First-principles data

Within r2SCAN+rVV10, a L12 MnPt₃(111) slab (space group Pm3̄m) (11.2 Å thick film) is found to have a spin polarization near EF of 17.51 % and a max. atomic spin moment ms of 4.195 μ_B.

Within GGA-PBEsol, a substitutional manganese dopant in fcc Au (on 1 of 27 sublattice sites) is found to have a spin polarization near EF of -12.36 %, a M_tot per cell of 3.707 μ_B and a max. atomic spin moment ms of 3.897 μ_B.

Within GGA-PBEsol, the (110) surface of L10 NiFe (space group P4/mmm) (7.0 Å film) (remark: doubtful) is found to have a spin polarization near EF of -65.12 %.